At the hybrid DFT (HSE06) level, HfMoWN3 (space group Imm2) shows a computed band-gap energy of 0.0 eV.
According to PBEsol+D3(BJ), ordered InP$_{0.5}$As$_{0.5}$ (space group P-4m2) has a computed band-gap energy of 0.2 eV.